revTPSS run on Y4SiGe3 (space group Cm) (remark: doubtful: it includes the strain energy of another functional's geometry) finished: energy of mixing from YSi and YGe in the Cmcm structure = 3.766 meV/atom